Computed values

| compound | symmetry | theory | result |
|---|---|---|---|
| In3Pd2PtY3 | P-62m | r²SCAN | mean Bader basin volume (Y) 15.9 Å³; mean Bader basin volume (Pd) 27.0 Å³; mean Bader basin volume (Pt) 25.6 Å³; mean Bader basin volume (In) 22.9 Å³ |
| C14H20FNOS | P2_1 | r2SCAN+rVV10 | mean Bader basin volume (C) 9.4 Å³; mean Bader basin volume (H) 6.7 Å³; mean Bader basin volume (O) 17.9 Å³; mean Bader basin volume (N) 10.7 Å³; mean Bader basin volume (S) 14.0 Å³; mean Bader basin volume (F) 16.2 Å³ |
| Ca3N6Np2Pu | C2/m | r²SCAN | mean Bader basin volume (Ca) 12.4 Å³; mean Bader basin volume (Np) 17.0 Å³; mean Bader basin volume (Pu) 17.2 Å³; mean Bader basin volume (N) 15.5 Å³ |
| BiBr6CdIn | P-31c | r2SCAN+rVV10 | mean Bader basin volume (Bi) 22.2 Å³; mean Bader basin volume (Cd) 17.1 Å³; mean Bader basin volume (In) 30.9 Å³; mean Bader basin volume (Br) 39.5 Å³ |
| NiPd6In5 | Immm | r²SCAN | mean Bader basin volume (Ni) 12.9 Å³; mean Bader basin volume (Pd) 18.0 Å³; mean Bader basin volume (In) 15.8 Å³ |
| CuIr3La2Si4 | P-4m2 | r²SCAN | mean Bader basin volume (La) 19.6 Å³; mean Bader basin volume (Ir) 23.8 Å³; mean Bader basin volume (Cu) 13.9 Å³; mean Bader basin volume (Si) 12.9 Å³ |
| Ge2IrRhTa2 | Pm | r²SCAN | mean Bader basin volume (Ta) 14.5 Å³; mean Bader basin volume (Rh) 19.8 Å³; mean Bader basin volume (Ir) 22.6 Å³; mean Bader basin volume (Ge) 17.2 Å³ |
| RhIr | P4/mmm | r²SCAN | mean Bader basin volume (Rh) 13.0 Å³; mean Bader basin volume (Ir) 14.9 Å³ |
| Li2MnO8RaV2 | P-3 | r2SCAN+U | mean Bader basin volume (Li) 3.2 Å³; mean Bader basin volume (Ra) 25.3 Å³; mean Bader basin volume (Mn) 9.8 Å³; mean Bader basin volume (V) 7.5 Å³; mean Bader basin volume (O) 15.2 Å³ |
| AsF2OSbSr2Ti2 | I4mm | r²SCAN | mean Bader basin volume (Sr) 17.5 Å³; mean Bader basin volume (Ti) 10.4 Å³; mean Bader basin volume (Sb) 39.9 Å³; mean Bader basin volume (As) 31.8 Å³; mean Bader basin volume (O) 12.6 Å³; mean Bader basin volume (F) 14.2 Å³ |
| Nb3Se4 | C2/m | r²SCAN | mean Bader basin volume (Nb) 14.8 Å³; mean Bader basin volume (Se) 24.7 Å³ |
| RhRuSc4 | P4/mmm | r²SCAN | mean Bader basin volume (Sc) 14.3 Å³; mean Bader basin volume (Ru) 31.1 Å³; mean Bader basin volume (Rh) 31.0 Å³ |
| FeSe5Zn4 | Cm | r²SCAN | mean Bader basin volume (Zn) 14.7 Å³; mean Bader basin volume (Fe) 14.7 Å³; mean Bader basin volume (Se) 30.8 Å³ |
| Ca8MgN4 | I4/m | r²SCAN | mean Bader basin volume (Ca) 16.1 Å³; mean Bader basin volume (Mg) 64.4 Å³; mean Bader basin volume (N) 22.8 Å³ |
| Cs3KPb4 | Cmcm | r²SCAN | mean Bader basin volume (Cs) 48.4 Å³; mean Bader basin volume (K) 25.3 Å³; mean Bader basin volume (Pb) 55.3 Å³ |
| AgGa2La3 | P4/mmm | r²SCAN | mean Bader basin volume (La) 25.0 Å³; mean Bader basin volume (Ag) 29.7 Å³; mean Bader basin volume (Ga) 29.0 Å³ |